Calculated properties

Formula & Symmetry & Case & Method & Result \\
\hline
Ag & Fm-3m & Co on Ag's site at the top of the slip by 1/6[11-2] on (111) & r2SCAN & magnetic moment of the cobalt atom on the lattice site closest to the fault 2.01 μB; μ(Co) far from the fault 2.02 μB \\
formation of PtH(SiH3)(CH3)2 from Pt(CH3)2 and SiH4 by gas-phase oxidative addition & - & - & ωB97X-D3(BJ) & Hirshfeld partial charge on the Pt atom of the first reactant 0.17 e; R_Si–H (reacting bond in reactant 2) 1.48 Å; Mayer bond order of the reacting Si-H bond in the second reactant 0.96; net atomic charge of Si in the second reactant from Hirshfeld analysis 0.29 e \\